r²SCAN predicts that Ra2Bi3SbO12 (#5) has a mixing enthalpy with respect to P-31m RaBi2O6 and P-31m RaSb2O6 of 2.622 meV atom⁻¹.